Computed values

substrate-free HfO2 film 8 cation layers thick, cut parallel to the (112) plane of the tetragonal P42/nmc crystal, indexing cell: 3.6 × 3.6 × 5.2 Å, surface substitution: O → 2 F, count on each face: 3 per 36 Å² cell by r2SCAN on r2SCAN+rVV10 geometries (remark: not checked against measurements) -> energy of the crystal that it was cut from relative to the bulk monoclinic (P21/c) phase 147.5 meV per cation